Computed values

- CuAlPI [R3m, No. 160]: HSE06+D3 calculated E_g (direct) 3.17 eV, calculated band gap with SOC 2.36 eV, crystal density 4.54 g cm⁻³, energy relative to competing phases 120 meV atom⁻¹
- potassium tin molybdenum oxide K2SnMo2O8 [P1, No. 1]: HSE06 calculated E_g (direct) 4.23 eV, calculated band gap with SOC 4.20 eV, crystal density 3.77 g cm⁻³
- RaSiP2 [C2/c, No. 15]: r2SCANh calculated E_g (direct) 2.07 eV, calculated band gap with SOC 1.64 eV, crystal density 4.90 g cm⁻³, energy relative to competing phases 20 meV atom⁻¹
- tungsten molybdenum oxide W3Mo2O15 [P21/m, No. 11]: r2SCAN+U+rVV10 calculated E_g (direct) 2.90 eV
- Bi3NbO5Cl4 [P21/m, No. 11]: r2SCAN+rVV10 calculated E_g (direct) 1.87 eV, calculated band gap with SOC 0.48 eV
- barium silver oxide Ba3Ag2O5 [Cmcm, No. 63]: HSE06 calculated E_g (direct) 1.26 eV
- lanthanum zinc aluminum sulfide La3ZnAlS7 [P63, No. 173]: HSE06 calculated E_g (direct) 3.47 eV, calculated band gap with SOC 3.21 eV
- RhSiTe [P21/c, No. 14]: HSE06 calculated E_g (direct) 1.24 eV